1. ZnAl2SnN4 (Pm), biaxial ε_∥ = +1%, (001) plane: PET-MAD-S 1.6 (machine-learned potential) mean atomic volume 12.1 A^3/atom
2. Pt3Ni3GeSi2 (I-4m2): r2SCAN mean atomic volume 14.3 A^3/atom
3. HfWSi2C4 (P3m1), P3m1 order with 20% unlike pairs: MS-PBEl mean atomic volume 12.3 A^3/atom
4. Pd5SnPb (P4/mmm), -1% strain applied along the [001] axis: r2SCAN mean atomic volume 17.9 A^3/atom